Formula; System; Functional; Carbon–hydrogen bond length [angstrom]; Smallest bonded C–C distance [angstrom]; Longest C-C bond distance [angstrom]; Height z (z = 0 at the top heavy atom of the adsorbate-free surface) [angstrom]
monoclinic HfO2(-111) hydroxylated to 2.3 bridged and 2.3 terminal OH groups/nm²; "C atom (bonded to H and 2 C; one of 4 alike) of intact adsorbed benzotriazole, areal coverage of 0.76 per square nanometer"; r2SCAN+rVV10; 1.08; 1.38; 1.40; 3.9